Simulation summary

We ran HSEsol on SrPd2In (P63/mmc) (+1% uniaxial strain along [11-20]) and found that its calculated band gap Eg is 0.0 eV. We ran MACE-MPA-0 (machine-learned potential) on antiperovskite Ca3SnO (Pm-3m) and found that its lowest optical phonon frequency at Γ (imaginary shown as negative) is 111.2 cm^-1. When LaO2 (Amm2) is calculated with r²SCAN, the calculated min. direct gap is 3.485 eV. We ran MEAM (force field) on the V-Pd compound VPd7 (I4/mmm) (uniaxial strain ε = +1% along [110]) and found that its total energy per atom referenced to zero strain is 0.699 meV per atom and its σ_uniaxial (tensile > 0) is 1.493 GPa.